First-principles data

formula  symmetry  system  method  remark  smallest-magnitude principal value of the ²⁹Si hyperfine tensor [MHz]  intermediate-magnitude principal value of the ²⁹Si hyperfine tensor [MHz]  largest-magnitude principal value of the ²⁹Si hyperfine tensor [MHz]
Si  -  (Al_Si–Ni_i) defect complex, charge 0, spin 1/2, about Cs symmetry, nucleus: Si with 4 Si at 2.34 to 2.36 Å, 4.48 Å from the atom with the most spin, mean of 2 alike  HSE06  rough, as it's sensitive to the k-mesh; the isotropic part lacks core polarization  -4.50  -5.22  -10.4
4H-SiC  P6_3mc  (Si_C–V_C) defect complex, 4H polytype, charge -1, spin 1/2, on the quasi-cubic site of C and the quasi-cubic site of C, about C1 symmetry, nucleus: Si with 4 C at 1.89 to 1.90 Å, 6.07 Å from the atom with the most spin  HSE06  the isotropic part lacks core polarization  -20.2  -20.3  -29.1